DFT results

Compound & System & Theory & Remark & Result \\
\hline
an extra Mo atom in amorphous Nb2O5 & charge +4, Fermi level at mid-gap, mean over cells' lowest sites & HSE06 on r²SCAN geometries & not checked against measurements; a learned potential made the glass; charge or spin leaves the guest in some cells & dissolution energy with respect to a free Mo atom -9.58 eV \\
c-boron nitride & interstitial B (Bᵢ), charge 0, spin 1/2, about C2v symmetry, nucleus: N with 4 B at 1.52 to 1.58 Å, 2.23 Å from the atom with the most spin, mean of 4 alike & HSE06 & - & spin-up minus spin-down p occupation in the atom's PAW sphere 0.012 electrons \\